1. In₂GaAs₃ (space group No. 156), (0001) in-plane biaxial strain of +3%: PET-OMat-S+D3(BJ) (machine-learned potential) softest optical mode frequency at q = 0 (negative if unstable) 37.79 cm^-1
2. gallium(III) nitride, +3.6% (0001) biaxial strain, out-of-plane dimension fixed: Stillinger-Weber (force field) softest optical mode frequency at q = 0 (negative if unstable) 170.2 cm^-1
3. Ga₃SbN₄ (space group No. 215): PET-OMat-S (machine-learned potential) softest optical mode frequency at q = 0 (negative if unstable) 101.0 cm^-1
4. In2GaSb2As (space group Imm2): DFT (LDA) softest optical mode frequency at q = 0 (negative if unstable) 37.38 cm^-1
5. TiSiC₂ (space group No. 160): PET-OMAD-S (machine-learned potential) softest optical mode frequency at q = 0 (negative if unstable) 158.0 cm^-1
6. ZrSSe (space group No. 156): PBE+D3(BJ) softest optical mode frequency at q = 0 (negative if unstable) 114.9 cm^-1
7. NiAs-type AuSn, -1% uniaxial deformation along [112̄0]: DFT (r2SCAN) softest optical mode frequency at q = 0 (negative if unstable) 48.99 cm^-1
8. CoNi2Sn6 (space group P-3m1): SevenNet-0 (machine-learned potential) softest optical mode frequency at q = 0 (negative if unstable) 47.58 cm^-1
9. indium(III) phosphide (space group No. 186), constrained to the InAs lattice: DFT-PBEsol softest optical mode frequency at q = 0 (negative if unstable) 55.43 cm^-1
10. ordered Zr₀.₅Ti₀.₅O₂ (space group No. 65), applied [100]–[010] shear of +4.5%: DFT-PBEsol (remark: doubtful) softest optical mode frequency at q = 0 (negative if unstable) -166.9 cm^-1
11. RuCo2PdSi8 (space group R3m): PET-OMat-S (machine-learned potential) softest optical mode frequency at q = 0 (negative if unstable) 60.33 cm^-1
12. ordered WSe₁.₅S₀.₅, atomically thin sheet: GFN1-xTB (tight binding) softest optical mode frequency at q = 0 (negative if unstable) 90.92 cm^-1
13. Li₂TlIn (space group No. 216): DFT-PBE softest optical mode frequency at q = 0 (negative if unstable) 101.2 cm^-1
14. ZrVTi₂Si₄ (space group No. 25): SevenNet-l3i5 (machine-learned potential) (remark: doubtful: it relaxed to a cell whose proportions differ from the given one's by over 8%) softest optical mode frequency at q = 0 (negative if unstable) 55.43 cm^-1
15. Sc₂BiAlO₆ (space group No. 146): MACE-MPA-0 (machine-learned potential) softest optical mode frequency at q = 0 (negative if unstable) 124.6 cm^-1
16. AuAg₃In (space group No. 160): SevenNet-l3i5 (machine-learned potential) softest optical mode frequency at q = 0 (negative if unstable) 23.03 cm^-1
17. HfSeTe, atomically thin sheet, biaxial in-plane strain ε = +2.4%: DFT-PBE (remark: doubtful: the k-mesh, or the interpolation on it, may be too coarse) softest optical mode frequency at q = 0 (negative if unstable) -135.2 cm^-1
18. K₂TaSbO₆ (space group No. 123): DFT-PBEsol softest optical mode frequency at q = 0 (negative if unstable) 79.93 cm^-1
19. MgCdSSe (space group No. 160), +2.4% uniaxial deformation along [0001]: DFT-PBEsol softest optical mode frequency at q = 0 (negative if unstable) 47.17 cm^-1
20. PbGeP₂ (space group No. 122): PET-OMAD-S (machine-learned potential) softest optical mode frequency at q = 0 (negative if unstable) 30.76 cm^-1
21. Sc₂AlN₃ (space group No. 146): SevenNet-l3i5 (machine-learned potential) softest optical mode frequency at q = 0 (negative if unstable) 146.2 cm^-1
22. Y₂F₃Cl₃ (space group No. 187): DFT-PBEsol softest optical mode frequency at q = 0 (negative if unstable) -152.9 cm^-1
23. La6AgIn (space group P-6m2): DFT-PBEsol softest optical mode frequency at q = 0 (negative if unstable) -45.32 cm^-1
24. hafnium germanate (space group No. 7): MACE-MPA-0 (machine-learned potential) softest optical mode frequency at q = 0 (negative if unstable) 93.44 cm^-1